First-principles data

We ran HSE on the (11-20) surface of In3Ga2PSb4 (R3m) (6.6 Å film) and found that its calculated VBM–CBM gap is 0.75 eV.

We ran HSE on the (100) surface of ThZn4 (I4/mmm) (8.4 Å film) and found that its calculated VBM–CBM gap is 0.00 eV.

When Mg2Pd3Sb (P-3m1, trigonal) is calculated with HSEsol+SOC, the calculated VBM–CBM gap is 0.00 eV.

We ran HISS on the VW2Cr3(110) surface (P4/mmm, tetragonal) (8.4 Å thick film) and found that its calculated VBM–CBM gap is 0.00 eV.

When Ti4Mo2CoNi (I4/mmm) is calculated with GGA-PBEsol, the calculated VBM–CBM gap is 0.00 eV.

We ran v2-sregTM on the θ-CuGa2(001) surface (11.5 Å thick film) and found that its calculated VBM–CBM gap is 0.00 eV.

When a 2D sheet of PbSnSe2 (R3m, rhombohedral) (4 monolayers) is calculated with HSE, the calculated VBM–CBM gap is 0.00 eV.

When Pt2Pd5 (C2/m, monoclinic) is calculated with r2SCAN+SOC, the calculated VBM–CBM gap is 0.00 eV.